Computed values

| compound | symmetry | theory | shear modulus (Hill average) [GPa] | Young's modulus (Hill average) [GPa] | elastic constant C11 [GPa] | elastic constant C12 [GPa] | elastic constant C13 [GPa] | elastic constant C33 [GPa] |
|---|---|---|---|---|---|---|---|---|
| BaHg2P2 | P-3m1 | PET-MAD-S 1.6 (machine-learned potential) | 25.89 | 66.85 | 107.2 | 29.15 | 34.42 | 74.23 |